Simulation summary

Q: What does DFT-PBEsol give for the (013) face of Ir2Si (iridium silicide) (Pnma)?
A: The surface energy γ is 2.27 J/m^2.

Task: estimate the DFT-r2SCAN result for the (21-34) face of Mg3MoO6 (magnesium molybdenum oxide) (R-3).
Answer: surface energy γ 1.20 J/m^2

Q: What does DFT-r2SCAN give for the (001) face of Zr2CoNi intermetallic (Amm2)?
A: The surface energy γ is 1.61 J/m^2.

Task: estimate the DFT-r2SCAN result for Nb3GeC(131) (Cmcm).
Answer: surface energy γ 2.19 J/m^2

Task: estimate the r2SCAN+rVV10 result for the (21-30) face of Cu5Si (copper silicide) (P-62m).
Answer: surface energy γ 1.76 J/m^2

Task: estimate the r2SCAN+rVV10 result for ScTeSe4(11-1) (C2/m).
Answer: surface energy γ 0.28 J/m^2

Q: What does DFT-r2SCAN give for the (110) surface of HfAu2 (Immm)?
A: The surface energy γ is 1.20 J/m^2.

Q: What does DFT-r2SCAN give for the (105) face of Pt7SnSi2 (platinum tin silicide) (I4/mmm)?
A: The surface energy γ is 1.61 J/m^2.

Task: estimate the DFT-r2SCAN result for L12-ordered CoNi3(100).
Answer: surface energy γ 2.41 J/m^2

Q: What does DFT-r2SCAN give for the (20-25) face of Zr2IrAl3 intermetallic (R-3m)?
A: The surface energy γ is 2.15 J/m^2.

Task: estimate the r2SCAN+rVV10 result for Mg2SnGeN4(210) (Pc) (remark: may be polar).
Answer: surface energy γ 2.01 J/m^2

Task: estimate the r2SCAN+rVV10 result for chalcopyrite-type ZnGeP2(211).
Answer: surface energy γ 1.12 J/m^2

Q: What does DFT-r2SCAN give for the (21-31) face of Ca4Mg3 intermetallic (R-3)?
A: The surface energy γ is 0.64 J/m^2.

Task: estimate the DFT-r2SCAN result for Y2Ge2O7(001) (P43212).
Answer: surface energy γ 1.16 J/m^2

Q: What does DFT-r2SCAN give for the (11-20) surface of Zr5Sn4 (P63/mcm)?
A: The surface energy γ is 1.54 J/m^2.

Q: What does DFT-r2SCAN give for the (101) face of Mn5Si (manganese silicide) (C2/m)?
A: The surface energy γ is 1.64 J/m^2.